Task: estimate the DFT-r2SCAN result for SrSn4(PO4)6 (space group R-3, rhombohedral) (remark: without LO-TO splitting).
Answer: maximum zone-center phonon frequency (no LO-TO splitting) 1220 cm-1